When Ti₂Pd₂Pt (1 0 0) (Cmcm, No. 63) is calculated with r2SCAN+rVV10, the electron work function is 4.84 eV.
When Pt₂SeS (P4̄m2, No. 115) is calculated with RPBE, the RPBE adsorption energy of O is 1.70 eV.
We ran r2SCAN meta-GGA on Al₂S₃ (dialuminum trisulfide) (Cc, No. 9) and found that its cell volume per atom is 21.9 Å^3/atom.
We ran r2SCAN, against HSE06's band edges on interstitial C in Bi₃Ga₅O₁₂ (Ia3̄d, No. 230) and found that its donor level below the CBM is 1.78 eV, its acceptor level position above E_v is 2.63 eV and its deepest defect transition level, from the nearer of the VBM and CBM is 1.97 eV.
When Gd3InO (Pm-3m) is calculated with r2SCAN meta-GGA, the maximum atomic magnetic moment μ_max is 7.04 Bohr magnetons, the μ_0M is 0.00 T, the absolute DOS spin polarization at E_F is 0.00 % and the energy advantage of parallel spin alignment over the best alternative arrangement is -17 meV per magnetic atom.
We ran r2SCAN+rVV10 on HgCd₂SeS₂ (Cmc2₁, No. 36) and found that its cell volume per atom is 26.3 Å^3/atom.
We ran r2SCAN meta-GGA on the (111) surface of Ti2BN (Cmcm) and found that its surface energy σ is 2.13 J/m2.
We ran r2SCAN meta-GGA on NaNi2S2 (P-3m1) and found that its density ρ is 4.36 g/cm^3, its formation energy ΔE_cp relative to the most competing phases is 34 meV/atom, its cohesion energy is 3.92 eV/atom and its density of states at the Fermi energy is 0.65 per eV per atom.
When Ca₁₂(SeO)(O₂)₅F₁₂ (P1, No. 1) is calculated with HSE06 hybrid DFT, the theoretical band gap with SOC is 4.43 eV.
We ran r2SCAN+D4 on Pr₃P₂ (R3̄m, No. 166) and found that its bulk elastic modulus is 53 GPa.
We ran r2SCAN meta-GGA on the neutral O vacancy in Ba₅Nb₅O₁₇ (Immm, No. 71) and found that its change in net magnetic moment per vacancy is 0.00 Bohr magnetons.
When Mg₃MoO₆ (213̄4) (R3̄, No. 148) is calculated with r2SCAN+U, the surface energy σ is 1.21 J/m2.
When interstitial C in MgCd₂Te₃ (Cc, No. 9) is calculated with the study of a defect in HSE06 (with r2SCAN+rVV10's lattice and size correction), the E_C − E_D (HSE06) is 1.50 eV, the HSE06 acceptor ionisation energy of the defect, measured from the top of the valence band is 1.88 eV and the min(E_T − E_V, E_C − E_T) for the deepest defect level in HSE06 is 0.65 eV.
When GaSiSe (R-3m) is calculated with r2SCAN+D4, the rigidity modulus is 25 GPa and the tensile modulus is 61 GPa.
When double perovskite Tb₂NiMnO₆ is calculated with r2SCAN+U (remark: 4f moments left out), the magnetic moment per atom is 0.50 μ_B/atom.
We ran r2SCAN meta-GGA on NbNi₆Te₂ (I4mm, No. 107) and found that its enthalpy of formation is -0.18 eV/atom.
We ran DFT (PBEsol) on La₃Cr₂N₆ (I4/mmm, No. 139) and found that its bulk elastic modulus is 177 GPa.
When Cu2SnSe2S (Cmc21) is calculated with r2SCAN+rVV10, the rigidity modulus is 26 GPa and the tensile modulus is 69 GPa.
We ran r2SCAN meta-GGA on triclinic WO3 (P-1) and found that its density ρ is 7.19 g/cm^3, its formation energy ΔE_cp relative to the most competing phases is -49 meV/atom and its cohesion energy is 6.44 eV/atom. Measurements on it find a density of 7.16 g/cm³ (triclinic) and a cohesive energy of 6.3084 eV per atom (triclinic, 0 K).
We ran HSE06 hybrid DFT on K₂BaSnTe₄ (I4̄2m, No. 121) and found that its theoretical electronic band gap is 1.57 eV.
We ran r2SCAN+U on gadolinium chromate(V) zircon and found that its O₂ evolution overvoltage is 1.50 V, its ΔG(OH* → O*) is 0.64 eV and its OH adsorption free energy is -0.42 eV.
When Ba₃CoO₅ (I4/mcm, No. 140) is calculated with r2SCAN+U, the magnetic moment per atom is 0.00 μ_B/atom.
We ran r2SCAN meta-GGA on YRu₃Si₂ (P6/mmm, No. 191) (remark: the magnetic order is undecided) and found that its magnetic moment per atom is 0.16 μ_B/atom.
We ran r2SCAN meta-GGA on the neutral N vacancy in Y₃InN₂ (P6₃/mmc, No. 194) and found that its change in net magnetic moment per vacancy is 0.00 Bohr magnetons.